With PBEsol+DMFT, we obtain for orthorhombic iron tetraboride a largest long-lived d-shell local moment in the paramagnetic state of 0.169 Bohr magnetons, a largest instantaneous d-shell magnetic moment of 1.598 Bohr magnetons and a mass enhancement m*/m of 1.177. Calculations on NiCuAl2 (Fm-3m) with PBEsol+DMFT yield a largest long-lived d-shell local moment in the paramagnetic state of 0.000 Bohr magnetons, a largest instantaneous d-shell magnetic moment of 0.913 Bohr magnetons and a mass enhancement m*/m of 1.062. Calculations on MgTiIrGa (F-43m) with PBEsol+DMFT yield a largest long-lived d-shell local moment in the paramagnetic state of 0.052 Bohr magnetons and a largest instantaneous d-shell magnetic moment of 1.628 Bohr magnetons. Calculations on Hf3TiAl2C2 (P3m1) with PBEsol+DMFT yield a largest long-lived d-shell local moment in the paramagnetic state of 0.035 Bohr magnetons, a largest instantaneous d-shell magnetic moment of 1.546 Bohr magnetons and a mass enhancement m*/m of 1.033.